We ran r²SCAN ΔSCF on r²SCAN+rVV10 geometries on a surface Rh atom (bonded to 9 Rh, and to S of the adsorbate; 0.1 Å above the adsorbate-free surface's top heavy atom; one of 3 alike) beside reacted SOCl2 (split into OS (on Rh) and 2 × Cl (on Rh)) on bare Rh(111) (coverage 1.01 per nm²) (remark: other products may be lower) and found that its binding energy Eb of the rhodium 3d5/2 level with respect to the Fermi energy after calibration to one experimental line is 307.03 eV, its Rh 3d5/2 binding energy shift relative to the substrate peak is -0.19 eV, its Rh 3d5/2 XPS shift due to initial-state effects, measured from the substrate's own peak is -0.41 eV and its relaxation contribution to the Rh 3d5/2 chemical shift with respect to the substrate peak is 0.22 eV.